First-principles data

| formula | symmetry | case | measured | functional | result |
|---|---|---|---|---|---|
| yttrium cobalt germanide (YCoGe2) | Cmcm | - | - | GGA-PBEsol | DOS within ~0.2 eV of E_F 0.487 states/eV per atom |
| cadmium selenide (CdSe) | P42/mnm | (101)-oriented surface, film 11.2 angstroms in thickness | CdSe (P63mc): ionisation energy 6.65 eV | HSE06 hybrid DFT | ionization potential (IP) 6.28 eV |